First-principles data

We ran HISS on an O-vacancy–2F complex near the interface of a HfO₂ overlayer on GaN(0001) (0.8 Å into amorphous HfO₂ from interface 1 (Ga face, (0001), of GaN)) (remark: one site in one model; includes a wider rearrangement of the stack; not checked against measurements) and found that its binding energy against dissociation into 2 free F atoms (positive = bound), with charge 0 conserved is 10.96 eV and its binding energy vs. 2 free F atoms (bound if > 0), Fermi energy at the conduction-band minimum of GaN is 10.96 eV. We ran r2SCAN on a regular Si-Si bond with added 2 F near the interface of SiO₂ on Si₀.₅Ge₀.₅(001) strained to Si (d_int = 1.6 Å (in Si₀.₅Ge₀.₅, from interface #1)) (remark: one site in one model; not checked against measurements) and found that its binding energy against dissociation into 2 free F atoms (positive = bound), with charge +1 conserved is 10.14 eV. When a regular Si-Si bond with added 2 F near the interface of SiO₂ on Si₀.₇₅Ge₀.₂₅(001) strained to Si (d_int = 1.5 Å (in Si₀.₇₅Ge₀.₂₅, from interface #1)) is calculated with HISS (remark: one site in one model; includes a wider rearrangement of the stack; not checked against measurements), the binding energy against dissociation into 2 free F atoms (positive = bound), with charge +2 conserved is 10.27 eV. We ran HSE06 on a regular Si-Si bond with added 2 F near the interface of Si₄O₅N₂ on Si(001) (0.1 angstroms inside the Si₄O₅N₂ (amorphous) from interface 2) (remark: one site in one model; a lower state of another sort isn't counted; not checked against measurements) and found that its binding energy against dissociation into 2 free F atoms (positive = bound), with charge 0 conserved is 8.38 eV, its binding energy relative to 2 atomic F (positive if bound), EF = 0 at the Si VBM is 8.38 eV, its dissociation energy into 2 free F atoms, Fermi level at midgap of Si is 8.38 eV and its dissociation energy into 2 free F atoms, Fermi level at the CBM of Si is 8.38 eV. When a V_N carrying 2 extra F atoms near the SiO₂ interface with the polar faces of GaN (d = 1.3 Å into GaN, interface 1: Ga-polar GaN(0001)/SiO₂) is calculated with HSE06 (remark: one site in one model; the defect moves or rebonds away from this site; includes a wider rearrangement of the stack; not checked against measurements), the binding energy against dissociation into 2 free F atoms (positive = bound), with charge 0 conserved is 8.51 eV, the binding energy against dissociation into 2 free F atoms (positive = bound), with charge -1 conserved is 9.12 eV and the binding energy vs. 2 free F atoms (bound if > 0), Fermi energy at the conduction-band minimum of GaN is 9.12 eV.